DFT results

Within transition-state theory on HSE06-D3(BJ)//r2SCAN+rVV10, the etch step (*Si)2(*SiF)SiF → the surface without it + SiF2(g) (SiF2 leaving, with its neighbour's F; doped with As; As in place of a subsurface Si, two bonds from the site) on Si(100)-(2×1):F with one F per dimer atom (1.18 nm² surface cell) (remark: r2SCAN+rVV10 missed its lab check on barriers; a state is metallic, and so sensitive to the k-mesh; for the first to leave a perfect terrace; for very heavy doping, and the dopant's effect is uncertain by about 0.1 eV; its electronic state is in doubt; the products lie above the transition state; the saddle may be that of another motion) is found to have a base-10 logarithm of the rate constant k (s⁻¹) for crossing the activation barrier at 25 °C of -51.3, a base-10 logarithm of the rate constant k (s⁻¹) for crossing the activation barrier at 250 °C of -22.3 and a base-10 logarithm of the rate constant k (s⁻¹) for crossing the activation barrier at 600 °C of -6.9.

The reaction O-Si(OEt)3* → O-SiH(OEt)2* + MeCH=O (β-hydride elimination; following O-H* + Si(OEt)4 → O-Si(OEt)3* + EtOH; the grafted Si is bonded to one O of the surface) on α-cristobalite SiO<sub>2</sub>(101) with 4.9 single Si-OH groups per nm² (1.63 nm² surface cell) was studied in transition-state theory on RPBE//r2SCAN+rVV10 (remark: not checked against measurements), where its log₁₀ of the first-order rate constant for barrier crossing at 100 °C, in s⁻¹ equals -25.7, its log₁₀ of the first-order rate constant for barrier crossing at 200 °C, in s⁻¹ equals -17.5, its log₁₀ of the first-order rate constant for barrier crossing at 300 °C, in s⁻¹ equals -12.2 and its log₁₀ of the first-order rate constant for barrier crossing at 400 °C, in s⁻¹ equals -8.4.

The reaction N-H* + Ge(OEt)4 → N-Ge(OEt)3* + EtOH (first ligand exchange) on β-Si<sub>3</sub>N<sub>4</sub>(0001) (NH<sub>2</sub>: 6.0/nm², NH: 6.0/nm²) (1.50 nm² supercell) was studied in transition-state theory on r2SCAN+rVV10 (remark: this method missed its lab check on barriers), where its log10 of the rate constant (s⁻¹) for reaction from the adsorbed state at 100 °C equals 6.4, its log10 of the rate constant (s⁻¹) for reaction from the adsorbed state at 200 °C equals 7.8, its log10 of the rate constant (s⁻¹) for reaction from the adsorbed state at 300 °C equals 8.7 and its log10 of the rate constant (s⁻¹) for reaction from the adsorbed state at 400 °C equals 9.3.

Within transition-state theory on HSE06-D3(BJ)//r2SCAN+rVV10, the reaction AsH2* → AsH* + H* (decomposition of an adsorbed fragment; the group's H moves to a surface Sb atom that is three or more bonds from its site, and its As atom bonds to a surface Ga atom that is two bonds from its site) at two bonded surface atoms (Ga-AsH2 and Sb-H) on otherwise bare GaSb(110) (1.58 nm² surface cell) (remark: r2SCAN+rVV10 missed its lab check on barriers; the surface rearranged as it relaxed) is found to have a log₁₀ of the first-order rate constant for barrier crossing at 400 °C, in s⁻¹ of 0.5, a log₁₀ of the first-order rate constant for barrier crossing at 550 °C, in s⁻¹ of 2.6 and a log₁₀ of the first-order rate constant for barrier crossing at 700 °C, in s⁻¹ of 4.1.

Within transition-state theory on RPBE//r2SCAN+rVV10, the etch step (*Ge)2GeF2 + HF(g) + H2O(g) → (*Ge)GeF3 + *GeH + H2O(g) (HF breaking the Ge-Ge back bond, with H2O as the proton's relay; once the site has reacted with 1 HF) on H-covered Ge(111) with one adatom bound to each topmost Ge (1.25 nm² surface cell) (remark: r2SCAN+rVV10 missed its lab check on barriers; a lower path may exist) is found to have a log10 of the rate constant in s⁻¹ for reaction from the adsorbed state at 25 °C of -24.3, a log10 of the rate constant in s⁻¹ for reaction from the adsorbed state at 250 °C of -9.0 and a log10 of the rate constant in s⁻¹ for reaction from the adsorbed state at 600 °C of -0.9.

Within transition-state theory on HSE06-D3(BJ)//r2SCAN+rVV10, the reaction O-H* + AlCl3 → O-AlCl2* + HCl (first ligand exchange) on hydroxylated monoclinic HfO<sub>2</sub>(001) with 7.6 bridging OH/nm² (1.06 nm² surface cell) (remark: r2SCAN+rVV10 missed its lab check on barriers) is found to have a log10 of the rate constant in s⁻¹ from the adsorbed state at 100 °C of 0.7, a log10 of the rate constant in s⁻¹ from the adsorbed state at 200 °C of 3.2, a log10 of the rate constant in s⁻¹ from the adsorbed state at 300 °C of 4.9 and a log10 of the rate constant in s⁻¹ from the adsorbed state at 400 °C of 6.0.

The reaction H2O → OH* + H* (dissociative adsorption) on clean Cu(110) (1.08 nm² surface cell) was studied in transition-state theory on rev-vdW-DF2//r2SCAN+rVV10 (remark: r2SCAN+rVV10 missed its lab check on barriers), where its log10 of the rate constant in s⁻¹ from the adsorbed state at 300 °C equals 7.2 and its log10 of the rate constant in s⁻¹ from the adsorbed state at 400 °C equals 7.9.

Within transition-state theory on RPBE//r2SCAN+rVV10, the reaction F* + H* → HF(g) (recombinative desorption) at the two atoms of one dimer (Si-F and Ge-H) on otherwise saturated Cl/Si(001)-(2×1) surface (2.36 nm² supercell) (remark: r2SCAN+rVV10 missed its lab check on barriers) is found to have a base-10 logarithm of the rate constant in s⁻¹ for crossing the activation barrier at 400 °C of -3.5, a base-10 logarithm of the rate constant in s⁻¹ for crossing the activation barrier at 600 °C of 0.3, a base-10 logarithm of the rate constant in s⁻¹ for crossing the activation barrier at 800 °C of 2.7 and a base-10 logarithm of the rate constant in s⁻¹ for crossing the activation barrier at 1000 °C of 4.4.